DFT results

ordered Cs1.5Na0.5NpTe3 (C2/m)
functional: r2SCAN+rVV10
electron density-of-states effective mass: 14 mₑ
conduction band effective density of states Nc at 300 K: 1.3e+21 cm⁻³
ΔE to next CB (same spin): 0.03 eV
hole effective mass mh*: 7.8 mₑ
hole DOS mass mdh: 6.1 mₑ
Nv at 300 K: 3.8e+20 cm⁻³

Ti5La4Te3O24 (P1)
functional: DFT (r2SCAN)
electron density-of-states effective mass: 7.3 mₑ
conduction band effective density of states Nc at 300 K: 5e+20 cm⁻³
splitting between the lowest and second-lowest conduction bands: 0.05 eV
hole effective mass mh*: 7.9 mₑ
hole DOS mass mdh: 8.1 mₑ
Nv at 300 K: 5.7e+20 cm⁻³

AgNaRbSb (P21/m)
functional: r2SCAN+rVV10
electron density-of-states effective mass: 0.43 mₑ
conduction band effective density of states Nc at 300 K: 7e+18 cm⁻³
splitting between the lowest and second-lowest conduction bands: 0.72 eV
hole effective mass mh*: 1.1 mₑ
hole DOS mass mdh: 1.2 mₑ
Nv at 300 K: 3.5e+19 cm⁻³

AgPbBF6 (P1)
functional: r2SCAN+rVV10
electron density-of-states effective mass: 1.2 mₑ
conduction band effective density of states Nc at 300 K: 3.3e+19 cm⁻³
splitting between the lowest and second-lowest conduction bands: 2.08 eV
hole effective mass mh*: 6.5 mₑ
hole DOS mass mdh: 11 mₑ
Nv at 300 K: 8.7e+20 cm⁻³

Fr2SiF6 (Fm-3m)
functional: DFT (r2SCAN)
electron density-of-states effective mass: 0.46 mₑ
conduction band effective density of states Nc at 300 K: 7.9e+18 cm⁻³
splitting between the lowest and second-lowest conduction bands: 1.94 eV
energy spacing of the two uppermost valence bands: 0.00 eV

CoSb2O6 (P-31m)
functional: r2SCAN+U
electron density-of-states effective mass: 0.30 mₑ
conduction band effective density of states Nc at 300 K: 4.2e+18 cm⁻³
ΔE to next CB (same spin): 1.47 eV
hole effective mass mh*: 8.4 mₑ
hole DOS mass mdh: 12 mₑ
Nv at 300 K: 1.1e+21 cm⁻³

U5Na7Si4O24 (P-1)
functional: r2SCAN+U
electron density-of-states effective mass: 12 mₑ
conduction band effective density of states Nc at 300 K: 1.1e+21 cm⁻³
ΔE to next CB (same spin): 0.03 eV
ΔE from CBM to opposite-spin CBM: 0.06 eV
hole DOS mass mdh: 25 mₑ
Nv at 300 K: 3.1e+21 cm⁻³

defect chalcopyrite Ga2CdTe4
functional: r2SCAN+rVV10
electron density-of-states effective mass: 0.40 mₑ
conduction band effective density of states Nc at 300 K: 6.4e+18 cm⁻³
splitting between the lowest and second-lowest conduction bands: 0.09 eV
hole effective mass mh*: 0.58 mₑ
hole DOS mass mdh: 1.2 mₑ
Nv at 300 K: 3.3e+19 cm⁻³

monoclinic BaCO3 (P21/m)
functional: DFT (r2SCAN)
electron density-of-states effective mass: 1.9 mₑ
conduction band effective density of states Nc at 300 K: 6.4e+19 cm⁻³
splitting between the lowest and second-lowest conduction bands: 0.58 eV
hole effective mass mh*: 3.0 mₑ
hole DOS mass mdh: 3.6 mₑ
Nv at 300 K: 1.7e+20 cm⁻³

K3NpPu3Se8 (R-3m)
functional: r2SCAN+rVV10
electron density-of-states effective mass: 6.8 mₑ
conduction band effective density of states Nc at 300 K: 4.5e+20 cm⁻³
ΔE to next CB (same spin): 0.00 eV
ΔE from CBM to opposite-spin CBM: 0.96 eV
hole effective mass mh*: 1.8 mₑ
hole DOS mass mdh: 1.5 mₑ

Rb2Sn2NH3 (P21/c)
functional: r2SCAN+rVV10
electron density-of-states effective mass: 0.63 mₑ
conduction band effective density of states Nc at 300 K: 1.3e+19 cm⁻³
splitting between the lowest and second-lowest conduction bands: 0.00 eV
hole effective mass mh*: 2.0 mₑ
hole DOS mass mdh: 3.8 mₑ
Nv at 300 K: 1.9e+20 cm⁻³

Tl2P2S6 (Immm)
functional: DFT (r2SCAN)
electron density-of-states effective mass: 2.5 mₑ
conduction band effective density of states Nc at 300 K: 1e+20 cm⁻³
splitting between the lowest and second-lowest conduction bands: 0.70 eV
hole effective mass mh*: 1.7 mₑ
hole DOS mass mdh: 4.9 mₑ
Nv at 300 K: 2.7e+20 cm⁻³

CdSbO2I (P21/m)
functional: DFT (r2SCAN)
electron density-of-states effective mass: 0.57 mₑ
conduction band effective density of states Nc at 300 K: 1.1e+19 cm⁻³
splitting between the lowest and second-lowest conduction bands: 0.72 eV
hole effective mass mh*: 0.85 mₑ
hole DOS mass mdh: 1.5 mₑ
Nv at 300 K: 4.8e+19 cm⁻³

NiCdF5 (C2/c)
functional: r2SCAN+U
electron density-of-states effective mass: 1.7 mₑ
conduction band effective density of states Nc at 300 K: 5.4e+19 cm⁻³
ΔE to next CB (same spin): 0.36 eV
hole effective mass mh*: 3.7 mₑ
hole DOS mass mdh: 7.4 mₑ
Nv at 300 K: 5e+20 cm⁻³

C14H28Li4O20 (P-1)
functional: r2SCAN+rVV10
electron density-of-states effective mass: 14 mₑ
conduction band effective density of states Nc at 300 K: 1.3e+21 cm⁻³
splitting between the lowest and second-lowest conduction bands: 1.00 eV
hole effective mass mh*: 12 mₑ
hole DOS mass mdh: 7.4 mₑ
Nv at 300 K: 5.1e+20 cm⁻³

Ba2Te2S5 (P-1)
functional: r2SCAN+rVV10
electron density-of-states effective mass: 2.7 mₑ
conduction band effective density of states Nc at 300 K: 1.1e+20 cm⁻³
splitting between the lowest and second-lowest conduction bands: 0.54 eV
hole effective mass mh*: 1.1 mₑ
hole DOS mass mdh: 2.0 mₑ
Nv at 300 K: 7.3e+19 cm⁻³